TaRe3S4Te4 (R3m), Sb-for-S substitution (SbS) (next to 3 Re), site fraction 1/16; LDA; average DOS within approximately ±0.4 eV of the Fermi level 0.448 states/eV per atom
Ti3MoRu2 (P4/mmm), Fe-for-Ru substitution (FeRu), site fraction 1/8; LDA (remark: doubtful: it includes the strain energy of another functional's geometry); substitution energy 0.62 eV
Bi2Sb2Te3 (R-3m); PBEsol; calculated band gap 0.00 eV
MgPb2SSe2 (P3m1), (11-20)-oriented surface, 10.2 Å slab; PET-OMat-S (machine-learned potential); surface energy per unit area 0.31 J m⁻²
Ti4ZnN2 (Cmcm); HSE06; average DOS within approximately ±0.4 eV of the Fermi level 0.316 states/eV per atom
Li2HfCl6 (R-3), 2D form, layer count 3; PBEsol; conduction band minimum below the vacuum level 3.87 eV
Rb2AsOF5 (I4mm), (100) surface, 11.8 Å film; HSE06; calculated E_g (direct) 5.400 eV
HfPdNi (I4mm); PET-OMat-S (machine-learned potential); C44 51.69 GPa; isotropic Poisson ratio (VRH) 0.365
Pd3Tl2Se2 (R-3m), neutral Tl vacancy defect (VTl) (8-fold site), supercell of 28 atoms; OFR2; average DOS within approximately ±0.4 eV of the Fermi level 0.541 states/eV per atom
CoNi5 (P-6m2); MEAM (force field); G_Hill 93.70 GPa; Hill-averaged Young's modulus 242.7 GPa; C11 337.7 GPa; C12 142.5 GPa; C13 111.9 GPa; C33 368.1 GPa
CsVP2S7 (C2), neutral S on the P site (S_P), supercell of 33 atoms; HSE06; mean radial displacement of the defect's first coordination shell (positive outward) 0.116 Å; greatest distance moved by any host atom 0.492 Å
HfTiNi2 (R-3m); PBEsol; C13 111.5 GPa; C33 169.5 GPa; C44 48.11 GPa; isotropic Poisson ratio (VRH) 0.340; isotropic aggregate V_P 4.763 km s⁻¹; aggregate shear-wave velocity V_S 2.348 km s⁻¹
Fe2PtPd (P2/m), Ni-for-Pt substitution (NiPt), site fraction 1/8; HSE06 (remark: doubtful: the cells may be in different spin or electronic states, so their differences needn't come from the stated change); average DOS within approximately ±0.4 eV of the Fermi level 0.296 states/eV per atom; spin polarization around the Fermi energy -39.92 %; total spin moment m_s of the cell 59.24 Bohr magnetons; maximum local spin moment 3.605 Bohr magnetons
Ti2Si3 (Fmmm), Zr-for-Ti substitution (ZrTi) (11-fold site), site fraction 1/12; HSE06 (remark: doubtful: it includes the strain energy of another functional's geometry); substitution energy -0.53 eV
TaMoSe4, sheet; LDA; conduction band minimum below the vacuum level 5.43 eV
TiNb3CN3 (R3m); r²SCAN+SOC; average DOS within approximately ±0.2 eV of the Fermi level 0.334 states/eV per atom